Simulation summary

Formula & Space group & System & Functional & Remark & Result \\
\hline
Al$_4$NP$_2$As & No. 160 & - & PET-MAD-S 1.6 (machine-learned potential) & - & B$_0$ 91 GPa \\
MgAl$_2$N$_2$F$_2$ & No. 216 & - & DFT (r2SCAN) & - & hole effective mass (harmonic mean over directions) 0.863 m0 \\
InAlO$_3$ & No. 161 & with the lattice vectors of ScAlO$_3$ & DFT (PBE) & - & hole effective mass (harmonic mean over directions) 2.438 m0 \\
Ba$_3$Mg$_2$Hf$_3$As$_{10}$ & No. 38 & - & r2SCAN+rVV10 & - & density of states within about 0.4 eV of the Fermi energy 0.300 states/eV per atom \\
SnGeO$_2$ & No. 129 & -1.5% biaxial strain parallel to (001) & r2SCAN+rVV10 & - & lowest zone-centre optic mode frequency (negative when imaginary) 34.75 cm-1 \\
TiVO$_4$ & No. 113 & +3% biaxial strain parallel to (100) & MACE-MPA-0 (machine-learned potential) & - & atomic volume 11 A^3/atom \\
Mg$_3$Cd$_4$HgSe$_8$ & No. 6 & - & WC & doubtful: it includes the strain energy of another functional's geometry & enthalpy of formation -0.7 eV per atom \\
infinite-layer CaCoO$_2$ & No. 123 & ε_[100] = +1.6%, uniaxial & DFT (LDA) & - & N(E$_F$) 0.822 states/eV per atom; Fermi-surface average of v$_F$ 2.739 10⁵ m/s; spin polarization near E$_F$ -74.25 %; maximum local spin moment 1.674 Bohr magnetons \\
Ba$_2$YInSe$_5$ & No. 36 & -1% biaxial strain parallel to (001) & DFT (LDA) & - & hole effective mass (harmonic mean over directions) 0.439 m0 \\
TaNbAsP & Pmm2 & +1.5% biaxial strain in the (001) plane & MACE-MPA-0 (machine-learned potential) & - & atomic volume 17 A^3/atom \\
Hg$_2$PCl & No. 156 & with the lattice vectors of Cd$_2$PCl & PBE+D4 & without LO-TO splitting & maximum zone-center phonon frequency (no LO-TO splitting) 290 cm-1 \\
TaSbS$_5$ & No. 6 & - & DFT (PBE) & - & mean radius of the first coordination shell around the sulfur site 2.497 Å \\
MgZnAsF & No. 187 & - & hybrid DFT (HSE06) & - & calculated minimum direct band gap 0.795 eV \\
Ge$_3$Si$_3$N$_8$ & No. 174 & -3% strain along the [11-20] axis, no transverse cell relaxation & PET-MAD-S 1.6+D3(BJ) (machine-learned potential) & - & energy difference ΔE with respect to the unstrained lattice 11.55 meV atom⁻¹; stress along the uniaxial loading direction (positive for tension) -10.95 GPa \\
GeSb$_2$Se$_2$Te$_2$ & No. 44 & 1 GPa & DFT (PBEsol) & - & a-axis length 5.775 Å; b lattice parameter 5.850 Å; unit-cell edge length c 11.55 Å; density ρ 6.207 g/cm3; average nearest-neighbor distance 2.719 Å; shortest Sb–neighbor distance in the first coordination shell 2.599 Å \\
Sn$_2$ZrTiO$_6$ & No. 38 & +1.5% biaxial strain parallel to (001) & DFT (r2SCAN) & - & energy difference ΔE with respect to the unstrained lattice 4.831 meV atom⁻¹; mean in-plane stress (negative in compression) 3.936 GPa \\